Simulation summary

Crystal  System  Theory  DFT-MD volume of the crystalline solid at 900 K [Å³ per atom]
wurtz-stannite Ag2CdGeS4  temperature: 900, phases: crystal  r²SCAN+rVV10  23.09